DFT results

Crystal; Case; Functional; Remark; Average N-Si bond length to the surface [Å]; Average Bader charge on each molecule's largest adsorbed fragment [e]; Difference in cell dipole moment, inhibited minus uninhibited surface (positive if its positive end points outward) [e Å]
amorphous SiO2 with 4.1 OH per nm²; full inhibitor layer of 1,2,4-triazole (bound by triazole + OH* → C2H2N3* + H2O), 1.45 nm² cell, 3.4 molecules per nm²; r2SCAN+rVV10; "one patch of a glass that a learned potential made; the full layer is unfavourable at 200 °C and 100 Pa; the slab has a lower form; this layer may not form"; 1.75; -0.81; -0.50
amorphous Si3N4 with surface densities of 4.3 NH2 and 4.3 NH per nm²; full inhibitor layer of benzotriazole (bound by benzotriazole + NH2* → C6H4N3* + NH3), 1.16 nm² supercell, coverage of 3.4 molecules/nm²; r2SCAN+rVV10; "one patch of a glass that a learned potential made; the slab has a lower form"; 1.82; -0.84; -0.27